Computed values

Mg2ZnTeO6 [#33] by r²SCAN+rVV10 => E_f -2.10 eV atom⁻¹
LaIr2B2 [#70] by DFT (r2SCAN) => E_f -0.85 eV atom⁻¹
Bi2(CO3)3 [#167] by hybrid DFT (HSE06) => E_f -1.28 eV atom⁻¹
TiTa11WSi3B14 [Pmmn] by DFT (r2SCAN) => E_f -0.78 eV atom⁻¹
Th4Ge3Bi [#139] by r²SCAN+rVV10 => E_f -0.85 eV atom⁻¹
MgZnS2 [#216] by hybrid DFT (HSE06) => E_f -1.26 eV atom⁻¹
GeSi4H2 [#164] by r²SCAN+D4 => E_f 0.04 eV atom⁻¹
BiZnO3 [#146] by DFT (r2SCAN) => E_f -1.20 eV atom⁻¹